At the RPBE//r2SCAN+rVV10 level, the etch step (*Ge)(*Si)SiCl2 + Cl(g) → (*Si)SiCl3 + *Ge• (Cl• breaking the Si-Ge back bond, from the Si side; once the site has reacted with 1 Cl2; Ge in place of one of the site's Si neighbours) on Si(100)-(2×1):Cl with one Cl on each dimer atom (surface area of 1.18 nm² per cell) (remark: not checked against measurements; includes the strain of a crowded layer; without the halogen atom's spin-orbit coupling) shows an adsorption energy before reaction (negative if bound) of -0.23 eV and a reaction energy (from the separated reactants to the product) of -1.88 eV.

At the DFT-PBEsol level, polar orthorhombic (Pca21) HfO2 with Ca on 3.12% of the cation sites and compensating vacancies on 1.56% of the O sites (zero pressure, single Hf31CaO63 SQS realization, uniform (no nucleation or domain walls) switching through the tetragonal phase) (remark: the same calculation in r2SCAN+rVV10 missed its lab check; real films switch at far lower fields) shows an intrinsic coercive field from the path's steepest slope (forward) of 14.5 MV/cm and an intrinsic coercive field from the path's steepest slope (backward) of 11.8 MV/cm.

According to r2SCAN+rVV10, a free-standing (100) film of 6 cation layers cut from body-centred tetragonal (P42/mnm) GaN (Miller indices referred to a 5.5 × 5.5 × 3.2 Å cell, 2×1 surface cell, 2 HF adsorbed per 35 Å² cell on each surface) (remark: not checked against measurements) has a mean cation Bader charge in cation layer 1 (counted from the surface, mean of both faces) of 1.70 e, a mean cation Bader charge in cation layer 2 (counted from the surface, mean of both faces) of 1.63 e and a mean cation Bader charge in cation layer 3 (counted from the surface, mean of both faces) of 1.63 e.

According to ωB97M-V//ωB97X-D3(BJ), the gas-phase dissociative electron attachment e⁻ + Mo(MeCp)(CO)2(NO) → Mo(MeCp)(CO)(NO)⁻ + CO (remark: not checked against measurements) has a thermochemical threshold energy at 0 K of 0.57 eV.

At the CCSD(T) with measured sublimation enthalpies and rev-vdW-DF2's formation energy of the solid level, the reaction 2 Ru(EtCp)2(g) + 3 SiH4(g) → Ru2Si3(s) + 8/3 cyclo[C(CHCH3)CHCHCHCH](g) + 8/3 C2H4(g) + 4 CH4(g) shows a reaction enthalpy at 298 K of -2.59 eV.

According to HSE06 (partly with r2SCAN force constants) + T-matrix and Boltzmann transport, substitutional phosphorus on the nitrogen site (P_N) in aluminium nitride (net charge +1, 1 unpaired e⁻, 1E20 defects/cc, free-carrier scattering omitted) (remark: the same calculation in r2SCAN missed its lab check on dopants that give free carriers; the defect's scattering is probably a little low; leaves out scattering by the defect's spin or reorientation) has a mean phonon-defect scattering rate (2 THz) of 3.2 ns⁻¹, a mean phonon-defect scattering rate (3 THz) of 23 ns⁻¹, a mean phonon-defect scattering rate (4 THz) of 220 ns⁻¹, a mean phonon-defect scattering rate (6 THz) of 240 ns⁻¹, a mean phonon-defect scattering rate (8 THz) of 160 ns⁻¹ and a mean phonon-defect scattering rate (12 THz) of 130 ns⁻¹.

At the hybrid DFT (HSE06) level, a Si atom (bonded to 4 O at 1.61 to 1.64 Å; 1.8 Å into the amorphous SiO2 from the Si/SiO2 interface at the channel's upper face) in a stack of (001) silicon with ZrO2 over an interlayer of SiO2 (remark: one small model of the interface) shows an intrinsic-atomic-orbital (IAO) charge of Si (ground state) of 1.83 e.

At the DFT (r2SCAN) level, a Ga atom (bonded to 4 O; 3.64 Å from the defect) at interstitial H (charge +1; as a hydroxyl; nearest metals Ga at 2.5 Å, Zn at 2.6 Å, Zn at 2.6 Å, Zn at 2.7 Å and Zn at 2.7 Å) in amorphous phase of In-Ga-Zn-O with 1:3:2 cation stoichiometry (remark: such values missed their lab check; a learned potential made the glass) shows a quadrupole coupling C_Q of ⁷¹Ga of 12.4 MHz and a field-gradient asymmetry η of 0.72.